Calculated properties

| formula | symmetry | system | theory | remark | result | observed |
|---|---|---|---|---|---|---|
| Zr2MoSi6 | C222 | - | PET-OMat-S (machine-learned potential) | - | formation energy -0.48 eV/atom | - |
| tetragonal MgAu<sub>2</sub>Bi | #123 | (110) slab, 4.8 Å slab | r²SCAN | - | surface energy 0.61 J/m2 | - |
| LuAlTa2O8 | P2 | - | SCAN | doubtful: it includes the strain energy of another functional's geometry | energy of mixing from LuTaO4 and AlTaO4 in the P2/c structure 57.88 meV/atom | - |
| rhombohedral Nb<sub>2</sub>VWC<sub>3</sub> | #160 | - | BEEF-vdW | doubtful: it includes the strain energy of another functional's geometry | formation energy -0.34 eV/atom | - |
| rhombohedral Ti<sub>3</sub>Mo<sub>2</sub> | #166 | (0001) slab, 4.6 Å slab | r²SCAN | - | surface energy 2.32 J/m2 | - |
| tetragonal Ta<sub>2</sub>Ru | #139 | (001) slab, 14.5 Å slab | r²SCAN | - | surface energy 3.86 J/m2 | - |
| ScPd14Zn | P4/mmm | neutral Pd vacancy (site 4 of 5), 32-atom cell | r²SCAN | - | mean outward shift of the defect site's first shell of neighbours -0.054 Å; largest shift of a host atom 0.119 Å | - |
| cubic Pd<sub>2</sub>NiZn | #225 | neutral zinc vacancy defect, supercell size: 32 atoms | r²SCAN | - | mean outward shift of the defect site's first shell of neighbours -0.086 Å; largest shift of a host atom 0.086 Å | - |
| Rh5CuAl4 | P4/mmm | (110) surface, 6.3 Å film | HISS | - | density of states within about 0.2 eV of the Fermi level 0.373 states/eV per atom | - |
| tetragonal MgWRh<sub>2</sub> | #123 | - | MS-PBEl | - | density of states within about 0.2 eV of the Fermi level 0.572 states/eV per atom; mean Fermi velocity 5.846 10⁵ m/s | - |
| hexagonal lead(II) telluride (PbTe) | #194 | - | HSE06 | - | computed band gap 0.42 eV | PbTe (Fm-3m): band gap 0.32 eV (298 K) |
| orthorhombic FePd<sub>2</sub>Mn<sub>3</sub>Ni<sub>9</sub> | #44 | - | r²SCAN | - | volume 11.9 Å³/atom | - |